Computed values

Crystal; Space group; Method; Result
Sc3PdAl3Si2; P-62m; r2SCAN+rVV10; "density ρ 4.12 g/cm^3; energy relative to competing phases -49 meV/atom; E_coh per atom 5.05 eV atom⁻¹; total DOS at the Fermi energy 0.39 per eV per atom"
MoRu6Al5; Cmmm; r²SCAN; "density ρ 8.57 g/cm^3; energy relative to competing phases -4 meV/atom; E_coh per atom 5.78 eV atom⁻¹; total DOS at the Fermi energy 0.54 per eV per atom"
Li5PtZn2; Pbam; r²SCAN; "density ρ 5.06 g/cm^3; energy relative to competing phases 24 meV/atom; E_coh per atom 2.38 eV atom⁻¹; total DOS at the Fermi energy 0.32 per eV per atom"
Pd5In3; Pbam; r²SCAN; "density ρ 10.88 g/cm^3; energy relative to competing phases -1 meV/atom; E_coh per atom 4.04 eV atom⁻¹; total DOS at the Fermi energy 0.41 per eV per atom"
Cd2SiTe4; I-42m; r²SCAN; "density ρ 5.19 g/cm^3; energy relative to competing phases 14 meV/atom; E_coh per atom 2.63 eV atom⁻¹"
Ni5O6; C2/m; r2SCAN+U; "density ρ 6.12 g/cm^3; energy relative to competing phases 55 meV/atom"
CaLa2Mn6Rh7O24; R-3; HSE06; "density ρ 6.77 g/cm^3; energy relative to competing phases 59 meV/atom"
Na5TlF8; Immm; r2SCAN+rVV10; "density ρ 3.85 g/cm^3; energy relative to competing phases 71 meV/atom; E_coh per atom 3.75 eV atom⁻¹"